[r2SCAN on r2SCAN+rVV10 geometries] a free-standing (001) film of 6 cation layers cut from polar orthorhombic (Pca21) ZrO2, polar axis c, with 1 HCl taken up on each face per 27 Å² cell, faces named by its polarization as cut (remark: not checked against measurements; the film left that phase as it relaxed, and what it became depends on the search; sensitive to the arrangement of H): difference in vacuum energy level, positively poled face minus negatively poled face = 0.85 eV
[PBEsol on r2SCAN+rVV10 geometries] freestanding Hf₀.₅Zr₀.₅O₂ membrane with (011) faces and 8 cation layers, derived from the polar oIII polymorph (Pca2_1), polar axis c, Hf and Zr in alternate planes, with 3 HCl taken up on each face per 37 Å² cell (remark: not checked against measurements; it may have no barrier to the lower form; some molecules are loosely bound and turn easily; sensitive to the arrangement of H; only metastable): difference in vacuum energy level, positively poled face minus negatively poled face = -0.52 eV